Computed values

[r2SCAN on r2SCAN+rVV10 geometries] amorphous InGaZnO4 with 6.9 OH per nm², In atom (bonded to 2 O of the surface) of intact adsorbed InCp, coverage 0.86 per nm² (remark: one small patch, and a learned potential made the glass; the surface is metastable, as it has a lower form; partly dissociated, with a bond stretched by over 18%): ground-state QTAIM charge of In = 0.72 e, Q_Bader of In (final state, incl. core-hole charge) = 1.32 e, Bader electrons gained by the adsorbate upon core-hole creation (overestimates the charge transfer) = 0.24
[DFT-r2SCAN] quartz (SiO2) in P3221, Si interstitial (Si_i), charge +2, atom: Si with 2 O at 1.62 to 1.99 Å, part of the defect: Si Bader charge q (ground state) = 1.70 e, Δq_Bader(Si) relative to the pristine bulk = -1.53 e
[DFT-r2SCAN] wurtzite AlN with Ca on 16.7% of the cation sites and Ti on 16.7% of the cation sites, (0001) film at +1% biaxial strain, one quasi-random Al32Ca8Ti8N48 cell (remark: the same calculation in r2SCAN+rVV10 missed its lab check): electronic dielectric constant in the basal plane = 5.16, optical dielectric constant along the c-axis = 5.35
[ωB97M-V//ωB97X-D3(BJ)] gas-phase dissociative electron attachment e⁻ + Ga(EtCp)Me2 → Ga(EtCp)Me⁻ (rearranged) + CH3 (remark: not checked against measurements): thermochemical reaction threshold ΔE(0 K) = 1.46 eV
[transition-state theory on rev-vdW-DF2//r2SCAN+rVV10] clean (111) facet of Cu, tricarbonyl(trimethylenemethane)ruthenium adsorbed on a full inhibitor layer of pyridine (bound by pyridine → C5H4N* + ½ H2; 4.7 per nm²), less one molecule per cell,, 1.48 nm² supercell, gas pressure 10 Pa (remark: not checked against measurements; with estimated vibrations): log10 θ_mol,eq (fractional, non-reactive) at 250 °C = -9.8
[rev-vdW-DF2] Ni(CH3CH(CH2)NCHCHNCH(CH3)CH3)(iPr-dad) adsorbed on Ni-terminated δ-Ni2Si(100) (axes b < a < c), iPr-dad: 1,4-diisopropyl-1,4-diazabutadiene: net charge of the adsorbed species by Bader analysis = -1.04 e, Δφ on adsorption at 1.57 nm² per adsorbate = -1.37 eV, ω_max of the adsorbate (harmonic) = 3028 cm^-1
[DFT-r2SCAN] interstitial O in non-crystalline In-Ga oxide of metal ratio In:Ga = 1:2, site that at defect charge 0 hosts a peroxo group, with two O–Ga bonds of 1.88 and 2.12 Å from one O and two of 2.00 and 2.01 Å from the other (remark: a learned potential made the glass; not checked against measurements, and a related check on crystals missed; a single hole may be bound too weakly; one site in one model; includes a lasting rearrangement of the glass): effective electron–electron correlation energy U = 0.36 eV
[CCSD(T)//ωB97X-D3(BJ)] vapor-phase elimination of atomic H from AsHI to give AsI (remark: not checked against measurements): BDE at 0 K = 2.72 eV
[DFT-r2SCAN] wurtzite GaN in P63mc, Si on Ga's site next to a vacancy of N, net spin 1 μB at charge +1 and 0 μB at charge 0 (remark: the pair isn't bound at some charges; this method missed its lab check): (0/+) defect level above the top of the valence band = 2.25 eV, (0/+) defect level below the bottom of the conduction band = 0.11 eV
[DFT-r2SCAN] In-Ga-Zn oxide (amorphous, 2:1:1 metal atomic ratio), O atom (bonded to 2 In, 1 Ga and 1 Zn; 2.79 Å from the defect) at an O vacancy holding one H (charge -1; as H on metal; the missing O was bonded to 1 In, 1 Ga and 1 Zn; nearest metals In at 2.2 Å, In at 2.6 Å, Ga at 3.3 Å, Zn at 3.6 Å and Ga at 3.8 Å) (remark: not checked against measurements; a learned potential made the glass; it may ionize in a larger cell; metals trap two of the electrons, and in HSE06 such forms are almost never as stable as charge +1; includes a lasting rearrangement of the glass; without the cell's charged background, about 0.2 eV higher per unit of positive charge; with the core hole its sign may differ): initial-state O 1s core-level shift (CLS) from the mean O binding energy in the defect-free film = 0.21 eV, O 1s binding energy shift in the initial-state approximation, relative to the same atom without the defect = 0.01 eV
[r2SCAN+rVV10] pseudomorphic Si0.5Ge0.5(001)-2×1 on the Si lattice (−2.0% strain), with co-adsorbed H on sites surrounding the reaction site, reaction Cl* + H* → HCl(g) (recombinative desorption) at the two atoms of one dimer (Si-Cl and Ge-H), 2.36 nm² simulation cell (remark: this method missed its lab check on barriers; no saddle was found; one random arrangement of the alloy): activation energy = 2.63 eV
[PBE0-D3(BJ)/SMD//B3LYP-D4] the aqueous cleavage of the Si-N bond of Si(NH2)3-N(SiH3)2 (a cluster model of silicon nitride) by HF with HCl, 3 further explicit waters, etchant at 1 mol/L, its parts already together, associative path (remark: this method missed its lab check; in ωB97M-V/SMD it lies below a neighboring minimum, so is no barrier from that side): ΔG‡ for H transfer via TS3 measured from the separated reactants at 25 °C = -80.1 kJ mol⁻¹
[optB88-vdW//r2SCAN+rVV10] clean (0001) facet of Ru, reaction Ru(dmbd)(CO)3 → C9H9O3Ru* + H* (by C-H scission; Ru(dmbd)(CO)3 = tricarbonyl(2,3-dimethylbutadiene)ruthenium) at a full inhibitor layer of ethanol (bound by EtOH → C2H5O* + ½ H2; 5.7 per nm²), 1.57 nm² periodic slab model (remark: not checked against measurements; the inhibitors move aside, over an unknown barrier): reaction energy with the products still adsorbed, referenced to the separated reactants = 0.60 eV
[ωB97M-V//r2SCAN+rVV10] O3/α-Al2O3(0001) adsorption system, fluorinated surface with 15.3 bridging fluorine atoms/nm², 0.73 intact molecules per nm² (remark: not checked against measurements): adsorption energy, negative when adsorption is favourable = -0.18 eV
[transition-state theory on r2SCAN+rVV10] hydroxylated m-ZrO2(-111) surface (4.5 bridging OH/nm²), reaction O-H* + Ru(chd)(CO)3 → O-Ru(CO)3(chd·H)* (Ru(chd)(CO)3 = tricarbonyl(1,3-cyclohexadiene)ruthenium), 1.33 nm² supercell, gas pressure 10 Pa (remark: this method missed its lab check on sticking probabilities; a lower path may exist; with estimated vibrations): log10 of the attempt frequency for reaction from the adsorbed state in s⁻¹ at 250 °C = 11.2, base-10 logarithm of the unimolecular rate constant from the adsorbed state in s⁻¹ at 250 °C = -8.7
[r2SCAN (VASP)] cubic Al3Sc in Pm-3m, Sc vacancy at the coherent (111) twin boundary, mirror twin: relaxation volume far from the fault = -5.9 Å^3
[r2SCAN+rVV10] bare Si(100), with buckled dimers (p(2×2)), reaction HfCp(NMe2)3 → Hf(C5H5)(NMe2)2* + NMe2* (dissociative adsorption), 1.18 nm² cell (remark: the saddle covers only a later part of the step): ΔE_ZPE for the forward barrier, measured from the beginning of the path = 0.00 eV, ZPE correction to the transition state energy, referenced to the separated reactants = 0.07 eV
[RPBE ΔSCF on r2SCAN+rVV10 geometries] clean NiSi(010) surface (indexed in Pnma with b as the shortest axis), Si atom (in Cl2HSi; bonded to H and 2 Cl, and to Si of the surface) of reacted SiHCl3 (split into Cl2HSi (on Ni and Si) and Cl (on Si)), adsorbed at an areal density of 0.89/nm² (remark: its lab check passed, but had no case like this; the thin slab distorts; the surface is metastable, as it has a lower form; other products may be lower): Fermi-referenced Si 2p3/2 XPS binding energy calibrated to a single measured peak = 101.34 eV, ΔBE(Si 2p3/2) vs. the substrate peak = 1.66 eV
[rev-vdW-DF2] dissociation of adsorbed MoO2Cl2 into adsorbed MoOCl2 and O on Cl-precovered Mo(110) (5.3 Cl atoms per nm²), periodic surface cell of 1.12 square nanometres (remark: this method missed its lab check on clean surfaces' barriers; the layer rearranges into a higher form than its reference, and a lower one may exist; an adsorbed state may be short-lived; it may split as it lands): E_TS − E_IS, with the adsorbed reactant as initial state = 0.23 eV
[DFT-HSE06] In-doped wurtzite AlN with In on 33.3% of cation sites, relaxed lattice parameters and positions (zero stress), one Al32In16N48 SQS, no configurational averaging: v_L along c at constant D = 8.48 km s⁻¹
[CCSD(T)//ωB97X-D3(BJ)] the gas-phase dissociative ionization e⁻ + SiF3(NCO) → SiF2(NCO)⁺ + F + 2 e⁻ (remark: not checked against measurements): thermochemical reaction threshold ΔE(0 K) = 15.32 eV
[harmonic transition-state theory on RPBE//rev-vdW-DF2] surface step CH2NH2(ads) → CH2(ads) + NH2(ads) on CsCl-structured RuSi(110) with mixed Ru/Si termination (remark: the barrier may be too low, as DFT didn't follow the whole path): log10(k_f/s⁻¹) at 200 °C = 2.3, log10(k_f/s⁻¹) at 300 °C = 4.3, log10(k_f/s⁻¹) at 400 °C = 5.8, log10(k_rev/s⁻¹) at 300 °C, per site at unit coverages = 7.8
[RPBE//rev-vdW-DF2] Mo(C6H6)/MoSi2(10-11) (hexagonal phase, Si termination) (remark: the same calculation in rev-vdW-DF2 missed its lab check): formation energy (reference species: Mo(s), CH4(g), H2(g)) = 6.53 eV
[ωB97X-D3(BJ)] gaseous NbI5⁺, doublet, rearranged, cation of: niobium pentaiodide: minimum Nb-I distance = 2.525 angstrom